compound  symmetry  system  functional  result
Sb2O2Se  I4/mmm  -  r2SCAN+rVV10  mean atomic volume 16.7 Å3/atom
CsCuO2  Cmcm  -  r²SCAN  total magnetic moment per atom 0.00 μ_B/atom
N4Te6  F-43m  no spin  r2SCAN+rVV10  mean atomic volume 25.5 Å3/atom
Zr2Ti3Ge4  Pnma  -  r²SCAN  modulus of rigidity 95 GPa; elastic modulus (E) 233 GPa